DFT results

Pt2NiIrAl6 (space group P3m1) by r2SCAN meta-GGA → density of states within about 0.2 eV of the Fermi energy 0.274 states/eV per atom
cubic Laves phase Ni2Hf by DFT (PBEsol) → density of states within about 0.2 eV of the Fermi energy 0.647 states/eV per atom
TiC (space group P63/mmc), at 8 GPa by WC → density of states within about 0.2 eV of the Fermi energy 0.253 states/eV per atom, Fermi velocity averaged over the Fermi surface 4.386 10⁵ m/s
Mo2Ag2CuAl3 (space group P4mm) by BEEF-vdW → density of states within about 0.2 eV of the Fermi energy 0.570 states/eV per atom
monoclinic AlGa3Au2Ca2 (space group Cm), under uniaxial strain of +1.2% in the [100] direction by optB88-vdW → density of states within about 0.2 eV of the Fermi energy 0.301 states/eV per atom
tetragonal Pd2La3 (space group I4/mmm) by DFT (PBEsol) → density of states within about 0.2 eV of the Fermi energy 1.055 states/eV per atom
orthorhombic SnCr2Nb6 (space group Imm2), (001) plane strained biaxially by +3%, remaining dimensions unchanged by DFT (PBEsol) → density of states within about 0.2 eV of the Fermi energy 1.087 states/eV per atom, strain energy E_s 33.20 meV/atom, average of the two in-plane principal stresses (tension taken as positive) 10.41 GPa
hexagonal Ag2Nb (space group P6/mmm) by DFT (PBEsol) → density of states within about 0.2 eV of the Fermi energy 0.288 states/eV per atom, Fermi velocity averaged over the Fermi surface 5.567 10⁵ m/s, Voigt–Reuss–Hill shear modulus 71.23 GPa, VRH Young's modulus 186.2 GPa, single-crystal elastic constant C11 278.3 GPa, single-crystal elastic constant C12 116.1 GPa
tetragonal RhV7 (space group I4/mmm), -2% (001) biaxial strain by r2SCAN meta-GGA (remark: doubtful: the average over energy may be far from the value at the Fermi level itself, and can even change the other way) → density of states within about 0.2 eV of the Fermi energy 0.835 states/eV per atom
tetragonal Y2NBi (space group P4/nmm), applied [100]–[001] shear of +2.25% by vdW-DF-C09 → density of states within about 0.2 eV of the Fermi energy 0.114 states/eV per atom
orthorhombic TiHf3N2 (space group Amm2), (001) plane strained biaxially by +1%, remaining dimensions unchanged by HSE06 hybrid DFT → density of states within about 0.2 eV of the Fermi energy 0.316 states/eV per atom
Ca2CuGe2 (space group C2/m), -0.5% uniaxial strain along [100] by r2SCAN meta-GGA → density of states within about 0.2 eV of the Fermi energy 0.302 states/eV per atom, strain energy E_s 0.226 meV/atom, uniaxial normal stress (compression negative) -0.507 GPa
tetragonal CsO2 (space group I4/mmm) by r2SCAN meta-GGA (remark: doubtful: the average over energy may be far from the value at the Fermi level itself, and can even change the other way) → density of states within about 0.2 eV of the Fermi energy 2.309 states/eV per atom
Mn3Co4Pt3 (space group P3m1) by DFT (PBEsol) (remark: doubtful: the run may have ended in a false, metastable or unconverged electronic or spin state) → density of states within about 0.2 eV of the Fermi energy 1.117 states/eV per atom, near-E_F spin polarization -21.37 %, largest on-site spin moment 1.871 μB
tetragonal VZn2Se4 (space group I-4) by WC → density of states within about 0.2 eV of the Fermi energy 0.409 states/eV per atom, near-E_F spin polarization 99.94 %, largest on-site spin moment 1.052 μB
orthorhombic Zn2AuCdY4 (space group Pmm2), (100) plane strained biaxially by +2.25%, remaining dimensions unchanged by r2SCAN meta-GGA → density of states within about 0.2 eV of the Fermi energy 0.742 states/eV per atom, strain energy E_s 10.55 meV/atom, average of the two in-plane principal stresses (tension taken as positive) 3.163 GPa
Ta2Si (space group I4/mcm), +1.6% uniaxial strain along [100] by OFR2 → density of states within about 0.2 eV of the Fermi energy 0.542 states/eV per atom
orthorhombic V5Ge (space group Cmmm) by optB88-vdW (remark: doubtful: the average over energy may be far from the value at the Fermi level itself, and can even change the other way) → density of states within about 0.2 eV of the Fermi energy 0.939 states/eV per atom
hexagonal CuNiSr2P2 (space group P-6m2) by WC → density of states within about 0.2 eV of the Fermi energy 0.400 states/eV per atom
tetragonal TlNi3Y2Ge4 (space group P-4m2) by BEEF-vdW → density of states within about 0.2 eV of the Fermi energy 0.357 states/eV per atom
monoclinic IrTiSr2O6 (space group C2/m) by r2SCAN meta-GGA → density of states within about 0.2 eV of the Fermi energy 0.443 states/eV per atom
tetragonal Ru2MoTi (space group P4/mmm), +1.6% (100) biaxial strain by DFT (PBEsol) (remark: doubtful: the average over energy may be far from the value at the Fermi level itself, and can even change the other way) → density of states within about 0.2 eV of the Fermi energy 0.768 states/eV per atom
NiRuF6 (space group P312), -2% uniaxial strain along [1-100] by AM05 → density of states within about 0.2 eV of the Fermi energy 0.590 states/eV per atom, near-E_F spin polarization -99.48 %, largest on-site spin moment 1.640 μB
U3Si2Ge2 (space group I4/mmm) by HSE06 hybrid DFT → density of states within about 0.2 eV of the Fermi energy 0.707 states/eV per atom